Task: estimate the DFT-PBEsol result for wolframite-type manganese molybdate (remark: in its own antiferromagnetic order).
Answer: net magnetic moment 0.00 μB/atom

Task: estimate the LAK result for dicalcium cuprate (Ca2CuO3) (Immm) (remark: in its own antiferromagnetic order).
Answer: net magnetic moment 0.00 μB/atom